Crystal & Symmetry & Functional & p-type carrier mobility at 600 K computed with AMSET [cm2/V·s] & Peak thermoelectric power factor (PF) for holes calculated with AMSET at 600 K [μW/(cm K²)] & Thermoelectric power from AMSET for 10¹⁹ holes/cm³ at 600 K [uV/K] & Figure of merit zT at 600 K and optimal hole doping, using an assumed value of κ_l & AMSET-calculated p-type mobility at 600 K along the axis with the second-highest mobility [cm2/V·s] & 1/τ_POP (holes, pure crystal, 600 K) [per ps] \\
\hline
ZnCd2S3 & Cc & AMSET without the carriers' screening of phonons (r2SCAN's bands fitted to HSE06's, with spin-orbit coupling) & 8 & 14.3 & 483 & 0.55 & 8 & 235.4 \\